When the etch step HF(g) → F (on 1 Hf) + H (on 1 O) (HF splitting its H-F bond, starting over Hf and O) on hydroxylated monoclinic HfO₂(1̄11), OH_t = 2.3 nm⁻² and OH_br = 2.3 nm⁻² (t = terminal, br = bridging) (surface area of 1.31 nm² per cell) is calculated with r²SCAN+rVV10, the ΔE_ZPE for the reaction, from isolated reactants to product is 0.13 eV.
When the etch step (*Si)SiF3 + F2(g) → *SiF + SiF4(g) (F2 breaking the last Si-Si back bond) on mono-H-terminated Si(111), one H per top-layer Si (surface area of 1.15 nm² per cell) is calculated with r²SCAN+rVV10, the ZPVE correction to ΔE_rxn (separated products relative to separated reactants) is 0.07 eV.
We ran r²SCAN+rVV10 on the etch step *MoOCl3 + *Cl → MoOCl4(g) (the Mo is an adatom, and takes Cl from the terrace) on Mo(110) with 5.4 Cl/nm² on the terrace (surface area of 1.12 nm² per cell) and found that its zero-point correction to the reaction energy to the separated products is -0.02 eV.
When the etch step (*Ge)SiF3 + F2(g) → *GeF + SiF4(g) (F2 breaking the last Si-Ge back bond; once the site has reacted with 2 F2) on Si0.5Ge0.5(100)-(2×1), with one F on each dimer atom (at a site where one Si atom starts bonded to F at 1.56, F at 1.59, F at 1.59, Ge at 2.36 Å, 1.22 nm² cell) is calculated with r²SCAN+rVV10 (remark: one random arrangement of the alloy), the ZPVE correction to ΔE_rxn (separated products relative to separated reactants) is 0.05 eV.
When the reaction Si-O + HF → Si-F + H-O of one molecule with one Si-O bond in densified non-crystalline SiO₂ (attack on Si bonded to 4 O, cleaving one typical 1.62 Å bond to O that bridges 2 Si at 139°) is calculated with r²SCAN+rVV10 (remark: the glass is a bond-switching model; the attacked bond doesn't fully break), the ZPE correction to ΔE_rxn (relative to the separated gas molecule and glass) is 0.11 eV.
When the reaction Al-N + H2 → Al-H + H-N of one molecule with one Al-N bond in amorphous phase of AlN (a single bond of length 2.09 Å selected for low TS energy, target Al bound to 4 N, departing N bound to 4 Al at 107°, 107° and 130° from the bond) is calculated with r²SCAN+rVV10 (remark: a learned potential made the glass; other bonds change too; the molecule falls apart with no barrier), the ZPE correction to ΔE_rxn (relative to the separated gas molecule and glass) is 0.25 eV.
When the reaction AlHMe2 → AlMe2* + H* (dissociative adsorption) on clean (111) surface of Ir (A = 1.02 nm² per surface cell) is calculated with r²SCAN+rVV10 (remark: other bonds change too), the change in zero-point energy from the separated reactants to the product is 0.09 eV.
We ran r²SCAN+rVV10 on the reaction Zn-O + H2O → Zn-OH + H-O of one molecule with one Zn-O bond in amorphous phase of InGaZnO₄ (at one 2.06 Å bond picked as typical, with the attacked Zn bonded to 5 O, and the leaving O to 1 Ga, 1 Zn and 2 In at angles of 95°, 104° and 125° to the bond) (remark: a learned potential made the glass; other bonds change too; the molecule falls apart with no barrier; includes a lasting rearrangement of the glass) and found that its ZPE correction to ΔE_rxn (relative to the separated gas molecule and glass) is 0.13 eV.